Computed values

Nb2Rh2TlSb in I-42d by r2SCAN -> average volume per atom 19.7 Å³ per atom
sulphur trioxide (SO$_{3}$) in P2$_{1}$/c, #14 by optB88-vdW -> hole effective mass (harmonic mean over directions) 3.443 m_0
AlCu$_{11}$ in C2/m, #12 by PET-OMat-S (machine-learned potential) -> average volume per atom 12.0 Å³ per atom
Ba$_{2}$Pd$_{2}$Ag in C2/c, #15 by PBEsol -> crystallographic density D$_{x}$ 7.745 g cm⁻³, average distance from each atom to its closest neighbor 2.919 Å, lattice parameter along the a axis 10.02 Å, lattice parameter b 5.965 Å, lattice parameter c 8.804 Å, angle β between the conventional lattice vectors a and c 103.9 °